Calculated properties

Q: What does r2SCAN give for Ni_Pt (site 3 of 4) in Pt9AlSn2 (#123) (substituted fraction x = 1/36)?
A: The length of lattice vector a is 3.973 Å, the length of lattice vector c is 11.92 Å, the mean dopant–neighbour distance over the 12 closest atoms is 2.795 Å and the per-atom volume change ΔV/V0 is -0.575 %.

Task: estimate the r2SCAN+rVV10 result for Ga_Sn (14-fold site) in Nb4Sn3 (#139) (substituted fraction x = 1/15) (remark: doubtful).
Answer: energy of substitution -0.1 eV

Q: What does HISS give for the (100) surface of V3W2Mo3 (Immm) (6.1 Å film)?
A: The density of states within about 0.2 eV of the Fermi energy is 0.507 states/eV per atom.

Task: estimate the r2SCAN+D4 result for the (010) face of MgCd2Zn2S5 (#8) (3.9-Å-thick slab).
Answer: surface formation energy 0.5 J/m^2

Task: estimate the r2SCAN+rVV10 result for the (010) face of SrAgCrTe3 (#11) (4.2-Å-thick slab).
Answer: work function Φ 4.8 eV

Task: estimate the r2SCAN result for the (010) face of Au3Sb2 (#55) (8.4-Å-thick slab).
Answer: work function Φ 4.7 eV

Task: estimate the PET-OMat-S (machine-learned potential) result for GdCoB2 (Cc).
Answer: volume 14 A^3/atom

Task: estimate the r2SCAN result for the (100) face of BaCaZnBi2 (#36) (4.8-Å-thick slab).
Answer: theoretical minimum direct band gap 1.151 eV